Calculated properties

[EAM (force field)] W3Mo4 (R3m) (remark: without LO-TO splitting): highest phonon wavenumber at q = 0 (without LO–TO splitting) = 248 cm^-1